Calculated properties

Formula & Method & Grain boundary segregation free energy [eV] & Minimum segregation energy [eV] & Volume misfit of the solute atom [Å^3] \\
\hline
Sc impurity in Cu at T = 550 K & r2SCAN & -0.839 & -0.983 & 9.34 \\